formula	symmetry	case	functional	remark	result
an extra Ru atom in porous organosilicate glass (SiCOH) with two methyl groups to three Si	-	charge +1, mean over cells	DD-PBE0 on r2SCAN geometries	not checked against measurements; the glass is a bond-switching model	barrier to migrate 10 Å from its lowest site 0.73 eV
(2×1)-reconstructed Si0.5Ge0.5(100) surface with each dimer atom terminated by one hydrogen atom	-	etch step (*Ge)(*Si)Si(OH)2 + H2O(g) + H2O(g) → (*Si)Si(OH)3 + *GeH + H2O(g) (H2O breaking the Si-Ge back bond, with a second H2O as the proton's relay; once the site has reacted with 1 H2O), at the Si (initially O 1.64/1.65 Å, Si 2.36 Å, Ge 2.40 Å) where the 2.40 Å bond breaks, 1.22 nm² cell area	HSE06-D3(BJ)//r2SCAN+rVV10	its k-points omit Γ, so the gap may be too wide; one random arrangement of the alloy	computed gap of the thin slab with its surface states (before the step) 2.10 eV; highest occupied level of the slab (before the step, relative to vacuum) -5.21 eV; lowest unoccupied level of the slab (before the step, relative to vacuum) -3.10 eV; computed gap of the thin slab with its surface states (at the transition state) 1.78 eV; computed gap of the thin slab with its surface states (after the step, with any gaseous product gone) 2.19 eV; highest occupied level of the slab (after the step, with any gaseous product gone, relative to vacuum) -5.39 eV
anatase (titanium dioxide)	-	V_Ti, N↑ − N↓ equivalent to 2 μB at q = 0 and 1 μB at q = -1, higher-lying local minimum at q = 0	DD-r2SCAN	one charge is never the lowest (negative U); from an extrapolated curve; such values missed their lab check	relaxation energy (charge 0, from the geometry of charge -1) 1.34 eV
rutile tin dioxide	P4_2/mnm, No. 136	P_O, N↑ − N↓ equivalent to 0 μB at q = +7 and 1 μB at q = +6, higher-lying local minimum at q = +6	DFT-HSE06	it has rearranged away from the named sites; one charge is never the lowest (negative U); an unsure charge correction	transition level above valence band (+7/+6) 1.37 eV; transition level below conduction band (+7/+6) 1.49 eV
atomic H adsorbate on Si-terminated tetragonal MoSi2(112) with a preadsorbed CO density of 9.7 per nm²	-	in-plane cell area 1.24 nm²	rev-vdW-DF2	this method missed its lab check on clean surfaces; the surface itself rearranges; the layer rearranges into a lower form than its reference; may include a further rebuilding of the surface	formation energy (against H2(g)) 1.88 eV; change in adsorption energy from the clean surface (positive if weaker) 2.40 eV
TiN	Fm-3m	B step (close-packed, with a triangular microfacet) on the Ti-ended (111) surface, unreconstructed, one layer high, from the vicinal (331) surface with terraces 6.0 Å wide, second lowest-energy edge termination in PBEsol at midway chemical potentials, whose least coordinated atom is Ti with 2 neighbours, with 0.33 fewer N atoms per period than the crystal and its terraces would have, for the Ti atom with 3 neighbours within 2.53 Å	DFT-PBEsol	-	outward displacement from the bulk site (normal to the vicinal surface) -0.04 Å; mean change in its bond lengths from the bulk -2.9 %; centre of its occupied d states (relative to the Fermi level) -2.41 eV
HZO (HfZrO4)	Pc, No. 7	Y_Zr–Y_Zr center, polar orthorhombic phase, Hf and Zr in alternate (001) planes, charge -1, spin 1/2, about C1 symmetry, nucleus: O with 2 Hf at 2.05 to 2.25 Å and 1 Zr at 2.18 Å, 2.38 Å from the atom with the most spin	r2SCAN on HSE06 geometries	this charge is never the stable one; in a test radical the isotropic part was over 25% off the all-electron value	isotropic ¹⁷O hyperfine coupling a -43.9 MHz; axial ¹⁷O hyperfine coupling b (A∥ = a + 2b) -40.9 MHz
one Cr atom on defective free-standing monolayer 1H-MoS2 (a single V_S in the upper face) under 2% biaxial tension	-	adsorbed state reached from the upper face, periodic substrate layer of 80 atoms	HSE06+rVV10 on r2SCAN+rVV10 geometries	-	highest filled level relative to the vacuum (on the atom's side) -5.93 eV; lowest empty level relative to the vacuum (on the atom's side) -4.73 eV
polar orthorhombic (Pca21) Hf0.5Zr0.5O2 with La on 6.25% of the cation sites, Ce on 3.12% of the cation sites and compensating vacancies on 1.56% of the O sites	-	stress-free, one quasi-random Zr15Hf14La2CeO63 cell, lowest unconstrained path found for polarization reversal in 32 formula units	DFT-r2SCAN	not checked against measurements	switching barrier 36.8 meV per formula unit
reaction Ru(acac)3* → Ru(CH3C(O)CC(CH3)O)(acac)2* + H* on Al-terminated RuAl(100) precovered with 11.2 H per nm²	-	1.61 nm² cell, acac: acetylacetonate	harmonic transition-state theory on rev-vdW-DF2	this method missed its lab check on clean surfaces' barriers; the barrier may be far too high, as the path may not begin at the reactant's lowest pose; may be too fast, as any rise to the separated fragments isn't counted	log10 of the forward rate constant in s⁻¹ (200 °C) -12.0; log10 of the forward rate constant in s⁻¹ (300 °C) -8.0; log10 of the forward rate constant in s⁻¹ (400 °C) -5.2
carbon-doped oxide (SiCOH) with one CH3 per Si (amorphous Si22C22O33H66 model)	-	one Kr atom, at one supercell's bottleneck, with a closest Kr–H contact of 2.66 Å and its centre 1.96 Å from the nearest atom of the empty host	r2SCAN+rVV10	the glass is a bond-switching model	length of the hop over the barrier 6.1 Å; largest net move of an atom of the glass in the hop over the barrier 1.9 Å; barrier of that single hop from its shallower side (at coarser settings) 0.52 eV; barrier of that single hop from its deeper side (at coarser settings) 0.87 eV
slab model of the orthorhombic Pca21 ZrO2 (111) surface (free-standing, 5 cation layers)	-	c as the polar axis, uptake of 4 H2O per surface in a 46 Å² cell	LDA on r2SCAN+rVV10 geometries	not checked against measurements; some molecules are loosely bound and turn easily; sensitive to the arrangement of H	vacuum level at the polarization's positive face minus that at its negative face -1.10 eV
a bilayer of α-In2Se3-type Ga2Te3 (fourfold side down) on α-In2Se3-type Ga2Te3 (fourfold side up) midway between AcBbA BcCaB and AcBbA CaAbC stacking	-	sites lettered from the bottom, anions in capitals	optB86b-vdW	not checked against measurements; rough, as the gap is nearly or fully closed; a layer's own planes slip at some shifts, so it may keep its form only by symmetry; sensitive to the choice of valence shells	energy relative to AcBbA BcCaB stacking 21.74 meV per unit cell; interlayer spacing between the facing atomic planes 3.545 Å
perovskite (SrZrO3)_8 cell with 1 O missing and Ga occupying 2 of the Zr positions	-	most stable configuration found, relaxed to zero stress, Amm2, a_pc ≤ b_pc ≤ c_pc	DFT-PBEsol	not checked against measurements; the cell is polar, so this may be a frozen ferroelectric's response; its symmetry isn't settled; includes local shifts around the defects	ionic polarization from formal charges 1.2 μC/cm²
the reaction AlH(Cp)* → AlH* + (Cp)* on Al/Co-terminated CoAl(110)	-	-	harmonic transition-state theory on RPBE//rev-vdW-DF2	an adsorbate's ring lies on the surface, and has nearly left its metal	log10 of the forward rate constant in s⁻¹ (200 °C) 6.6; log10 of the forward rate constant in s⁻¹ (300 °C) 7.8; log10 of the forward rate constant in s⁻¹ (400 °C) 8.6
a (111) superlattice of rock-salt MgO and ZnO	-	1 and 1 cation planes in turn, stress-free, space group R-3m	r2SCAN+rVV10	not checked against measurements	mean bond length of Mg 2.091 Å; shortest bond of Mg 2.091 Å; effective coordination number of Mg 6; largest displacement of Mg from its ideal site 0.00 Å; mean bond length of Zn 2.133 Å; shortest bond of Zn 2.133 Å
an O vacancy with added S near the interface of amorphous SiO2 on amorphous InGaZnO4	-	0.8 Å into the amorphous InGaZnO4 from interface 1	DFT-HSE06	one site in one model; shallow levels aren't counted; the passivant doesn't stay bonded at the defect; includes a wider rearrangement of the stack; a more oxidized form may be more stable; its depth differs with its charge	stable charge with the Fermi level at the VBM of amorphous InGaZnO4 6 e
silicon (Si)	-	Se_Si–S_Si center, total spin moment of 0 μB in the +2 charge state and 1 μB in the +1 charge state	DFT-HSE06	-	mass-weighted displacement ΔQ between the charge states (+2/+1) 0.55 amu^½ Å; largest displacement of an atom between the charge states (+2/+1) 0.03 Å
monoclinic BiSbTe3	P2/m, No. 10	Sc_Sb, ordered alloy, chemical potentials referenced to the elemental phases	rev-vdW-DF2 with HSE06 band edges	an unsure finite-size correction; not checked against measurements	formation energy with Fermi level in mid gap -2.61 eV; most stable charge with Fermi level in mid gap 0.00 e
amorphous GeS2	-	one N2 molecule, at one cell's bottleneck, centred 2.39 Å from the nearest atom of the undisturbed glass, closest contact N to S 2.88 Å	r2SCAN on r2SCAN+rVV10 geometries	not checked against measurements; a learned potential made the glass; the top is approximate, as no saddle converged	barrier to permeation (highest point of the easiest path through the glass, relative to the free gas) 0.90 eV; barrier to diffusion (highest point of the easiest path through the glass, relative to the lowest site) 0.85 eV
Al(CH3)3 adsorbed on Al-terminated θ-CuAl2(001) precovered with 2.2 Me-amd per nm²	-	1.83 nm² cell, Me-amd: N,N'-dimethylacetamidinate	RPBE//rev-vdW-DF2	the same calculation in rev-vdW-DF2 missed its lab check on clean surfaces; the layer has a lower arrangement that the search missed; the clean surface's cell may differ in width	change in adsorption energy from the clean surface (positive if weaker) 0.70 eV
Ga replacing Si near the interface of Si3N4 on the polar Al0.25Ga0.75N surfaces	-	2.8 Å into the amorphous Si3N4 from interface 2, the N face, (000-1), of Al0.25Ga0.75N against Si3N4, at a site bonded to 4 N	DFT-HSE06	one site in one model	net spin moment (charge state -3) 0.00 μB; length of the Ga atom's shortest bond, to N (charge state -3) 1.905 Å; intrinsic atomic orbital (IAO) charge of the Ga atom (charge state -3) 0.76 e
c-boron nitride	-	V_N–Be_B center, charge +1, spin 1/2, about C3v symmetry, nucleus: B with 4 N at 1.55 to 1.57 Å, 2.57 Å from the atom with the most spin, mean of 3 alike, the lower in isotropic coupling's size of 2 such	PBEsol on HSE06 geometries	-	isotropic ¹¹B hyperfine coupling a 2.48 MHz; axial ¹¹B hyperfine coupling b (A∥ = a + 2b) 0.67 MHz; net spin on the atom (in its Voronoi cell) 0.003 electrons
gallium nitride (GaN)	-	V_Ga–Ca_Ga center, total spin moment of 2 μB in the -2 charge state and 1 μB in the -3 charge state	DD-r2SCAN	one charge is never the lowest (negative U); the pair isn't bound at some charges; such values missed their lab check	vertical emission energy if radiative (electron capture at charge -2) 0.70 eV; vertical photoionization energy (electron release from charge -3) 1.92 eV; vertical emission energy if radiative (hole capture at charge -3) 1.77 eV; vertical photoionization energy (hole release from charge -2) 2.99 eV
vapor-phase conversion of SiH(CH3)3 and SiCl(CH3)3 into SiHCl(CH3)2 and Si(CH3)4 by exchange of ligands	-	-	ωB97X-D3(BJ)	-	Si-C distance (reacting bond in the first reactant) 1.87 Å; Si-C Mayer bond order (reacting bond in the first reactant) 1.11; Hirshfeld charge on the Si in the first reactant 0.36 e; Si-Cl distance (reacting bond in the second reactant) 2.08 Å; Si-Cl Mayer bond order (reacting bond in the second reactant) 1.09; Hirshfeld charge on the Si in the second reactant 0.39 e
HfO2(-111) (monoclinic, fluorinated, F coverage 18.3 nm⁻²)	-	O atom (bonded to C; one of 5 alike) of intact adsorbed dicobalt hexacarbonyl tert-butylacetylene, adsorption density 0.76 nm⁻²	r2SCAN ΔSCF on r2SCAN+rVV10 geometries	its lab check passed, but had no case like this; the surface is metastable, as it has a lower form; a bond of the surface opens	initial-state part of the O 1s shift (relative to the substrate's own line) 0.89 eV
MoS2	P63/mmc	2H polytype, in shear on (0001) along [2-1-10], other stresses relaxed	r2SCAN+rVV10	-	strain energy (at 8.8% shear strain) 4.6 meV/atom; strain energy (at 10.5% shear strain) 5.7 meV/atom
diamond (carbon)	-	Ru_C, charge +1, spin 1/2, about D2d symmetry, nucleus: C with 4 C at 1.52 to 1.56 Å, 2.57 Å from the atom with the most spin, mean of 4 alike	DD-PBE0 on HSE06 geometries	-	isotropic ¹³C hyperfine coupling a 30.2 MHz; axial ¹³C hyperfine coupling b (A∥ = a + 2b) 4.15 MHz; net spin on the atom (in its Voronoi cell) 0.029 electrons
acid–base equilibrium [Au(C3H4N2)(H2O)3]³⁺ ⇌ H⁺ + [Au(C3H4N2)(OH)(H2O)2]²⁺ in aqueous medium	-	ligand, in any protonation state: imidazole	LC-ωPBE-D3(BJ)/SMD//B3LYP-D4 with no outer waters and a literature proton hydration energy	the same calculation in ωB97M-V/SMD missed its lab check; the method's mean absolute error on like measurements is 4.1 log units	pKa at 25 °C -14.0
β-gallium oxide	-	Si_Ga–Mg_Ga center, q = 0, at one 6-coordinate Ga site and one 4-coordinate Ga site, point group C1	HSE06 at r2SCAN's lattice	-	mean distance from Si to 4 O neighbours (for the defect's Si) 1.646 Å
α-cristobalite SiO2(101) with 4.9 single silanols per nm²	-	reaction O-Zr(C5H5)(NMe2)2* + NH3 → O-Zr(NH2)(NMe2)2* + CpH (co-reactant's ligand exchange; following O-H* + ZrCp(NMe2)3 → O-Zr(C5H5)(NMe2)2* + HNMe2; the grafted Zr is bonded to one O of the surface), 1.63 nm² cell	r2SCAN+rVV10	-	zero-point correction to the activation barrier (from the adsorbed state) -0.20 eV; zero-point correction to the transition-state energy (relative to the separated reactants) -0.10 eV; zero-point correction to the adsorption energy before reaction 0.10 eV; zero-point correction to the reaction energy (from the separated reactants to the separated products) -0.04 eV
pristine Ir(111)	-	band of the symmetric C-H stretch of CH2 bonded to C and Ir (one mode per cell) at the reacting site after the step Pt(MeCp)Me3 → C9H15Pt* + H* (Pt(MeCp)Me3 dissociates at a C-H bond of the ring's methyl), in-plane cell area of 1.0 nm²	r2SCAN+rVV10	such values missed their lab check in r2SCAN+rVV10; the product may have lower forms	harmonic wavenumber 3057 cm-1; anharmonic wavenumber (Morse estimate) 2925 cm-1; harmonic wavenumber with D in place of H 2220 cm-1